{"formula": "cubic Cs2NaYCl6", "sg": "Fm-3m, #225", "xc": "DFT-LDA", "aggregate compressional wave velocity V_P [km s⁻¹]": 3.703, "aggregate shear-wave velocity V_S [km s⁻¹]": 2.044, "Debye temperature from elastic wave velocities [K]": 223.2}
{"formula": "rhombohedral NaICl2", "sg": "R-3m, #166", "case": "neutral vacancy on the Cl sublattice, 28-atom cell", "xc": "PBEsol+SOC", "remark": "doubtful", "total spin moment per cell [μB]": 0.425, "max. atomic spin moment m_s [μB]": 0.050}